{"formula": "monoclinic NaGeH", "sg": "P2_1/m", "xc": "DFT-r2SCAN", "valence-band separation Ev1 − Ev2 [eV]": 1.01}